Simulation summary

Q: What does rev-vdW-DF2 give for SiH3SiH2 adsorbed on Mo(110) precovered with 2.9 (CH3)3CN per nm² (1.75 nm² cell) (remark: an adsorbed state may be short-lived)?
A: The shortest interfacial Si–Mo bond, adsorbate Si to surface Mo is 2.49 Å, the shortest interfacial H–Mo bond, adsorbate H to surface Mo is 1.84 Å, the longest silicon-hydrogen bond length in the adsorbate is 1.73 Å and the length of the Si–Si bond in the adsorbed state is 2.37 Å.